Simulation summary

Compound	Symmetry	System	Theory	Remark	Result
BeCu2SiTe4	I-4	-	DFT (r2SCAN)	-	V/N 25 Å³ per atom
Zn2GeS4	I-42m	-	DFT (r2SCAN)	-	high-frequency dielectric constant ε_∞ (r2SCAN) 5.45
HgAg2GeTe4	I-4	-	r²SCAN+rVV10	-	V/N 32 Å³ per atom
AuSb4Te7	P-3m1	(0001) surface	the study of adsorption in HSE06 (starting from r²SCAN+D4's structures)	on one of two sides that nearly tie	CO adsorption energy (HSE06) 0.02 eV
Hf2N2S	P-3m1	-	DFT (r2SCAN)	-	ΔH_f -2.0 eV/atom
Au3Pt2	R-3m	(0001)-oriented surface	DFT (r2SCAN)	-	r²SCAN adsorption energy of CO -0.479 eV
Ta3C	R-3m	ion: O, by: interstitial, directions: 1	a learned potential (on structures that it relaxed and DFT didn't)	-	MLIP migration barrier of interstitial O along the lowest-energy path 1.16 eV
GaFeV6	Pm-3	-	DFT (r2SCAN)	-	elongation of the Wulff shape 1; flatness of the minimum-surface-energy crystal shape 1; dominant facet family's share of the equilibrium crystal shape (ECS) area 32 %; average surface energy of the equilibrium crystal shape 2.643 J/m^2; E_form (5 nm NP) 0.101 eV/atom; ECS sphericity 0.98
ScBiS3	R3c	neutral Bi monovacancy (V_Bi), Bi-rich conditions	DFT (r2SCAN)	-	formation energy E_f 3.7 eV
Mn2SrP2	I4/mmm	-	r²SCANh	-	ΔH_f -1.0 eV/atom
Ir7Cr	Fm-3m	-	DFT (r2SCAN)	-	ΔH_f -0.1 eV/atom
Rb2Ca2S3O12 langbeinite	-	(100)-oriented surface	DFT (r2SCAN)	-	surface energy 0.6 J/m^2
BeZn3S4	I-42m	(110)-oriented surface	DFT (r2SCAN)	-	surface energy 0.6 J/m^2
scheelite-type ZnCaF4	-	-	hybrid DFT (HSE06)	-	calculated electronic band gap 7.8 eV
Zr4SiC3	P6_3/mmc	-	DFT (r2SCAN)	-	contribution of {0001} to the surface area of the equilibrium crystal shape (ECS) 18 %
In4CuAc	Cmcm	H interstitial (H_i)	DFT (r2SCAN)	-	H binding energy (one added atom) -0.28 eV; relaxation volume Ω_rel of an interstitial hydrogen atom 4.4 Å^3; Δμ_tot of the cell upon incorporation of a single H atom 0.00 Bohr magnetons
TiCu2Te3	C2/m	-	DFT (r2SCAN)	-	ΔH_f -0.5 eV/atom
Y11Mg9Co4	Cmmm	(310) surface	DFT (r2SCAN)	-	surface energy 1.1 J/m^2
TiFeBiSrO6	P2_1	-	r²SCAN+U	-	V/N 12 Å³ per atom
Be2ZnSe3	Cc	-	an optimally tuned hybrid (PBE-based, with a spin-orbit correction)	-	calculated lowest direct band gap minus fundamental band gap from the optimally tuned hybrid 0.44 eV
AgZn2InO4	I-42m	-	DFT (r2SCAN)	-	V/N 14 Å³ per atom
Sc5TeSe5	C2/m	-	DFT (r2SCAN)	-	ΔH_f -1.8 eV/atom
C5N4	R3c	-	r²SCAN+rVV10	-	V/N 14 Å³ per atom
GaIn4Hf2	P4/mbm	(310)-oriented surface	DFT (r2SCAN)	-	workfunction 4.1 eV
PtNi2Si4	R-3m	-	DFT (r2SCAN)	-	crystallographic density D_x 7.43 g/cc; decomposition energy ΔE_d (compound minus competing phases) 2 meV/atom; atomisation energy per atom 5.29 eV/atom; density of states at the Fermi level 0.25 per eV per atom
Zn11Rb	I4_1/amd	-	DFT (r2SCAN)	-	V/N 16 Å³ per atom
Mg5Te4Se	P3m1	Tl on Mg's site	the study of a defect in HSE06 (with r²SCAN+rVV10's lattice and size correction)	-	donor level below the CBM (HSE06) 1.74 eV; acceptor transition level of the defect above the valence band maximum (HSE06) 1.12 eV; HSE06-calculated depth ΔE of the deepest defect level from the closer of E_c and E_v 1.12 eV
InNi5La	P6_3/mmc	-	DFT (r2SCAN)	the magnetic order is undecided	magnetic moment per atom 0.2 Bohr magnetons per atom
Mg2CdO3	P-3m1	neutral O vacancy	r²SCAN with the RPA's correction	-	V_O formation energy (RPA-corrected) 4.59 eV
Zr3InN2	P6_3/mmc	(20-21)-oriented surface	DFT (r2SCAN)	-	surface energy 1.6 J/m^2
InTa2Se4	Imm2	-	r²SCAN+rVV10	-	ΔH_f -0.8 eV/atom
Zn3Au9Ca2	C2/c	-	DFT (r2SCAN)	-	crystallographic density D_x 13.01 g/cc; decomposition energy ΔE_d (compound minus competing phases) -11 meV/atom; atomisation energy per atom 3.30 eV/atom; density of states at the Fermi level 0.28 per eV per atom